Simulation summary

the pre-reactive complex for the protonolysis reaction Ta(NH2)3Br2 + NH3 → Ta(NH2)4Br + HBr in the gas phase (singlet) was studied in ωB97X-D3(BJ), where its H-Br internuclear distance for the bond formed in going from reactants to products equals 2.75 Å and its bond order (Mayer) of the H–Br bond formed on going from reactants to products equals 0.00.
the pre-reactive complex for the protonolysis reaction BBr3 + (CH3)2NNH2 → BBr2NHN(CH3)2 + HBr in the gas phase (singlet) was studied in ωB97X-D3(BJ), where its H-Br internuclear distance for the bond formed in going from reactants to products equals 2.63 Å and its bond order (Mayer) of the H–Br bond formed on going from reactants to products equals 0.04.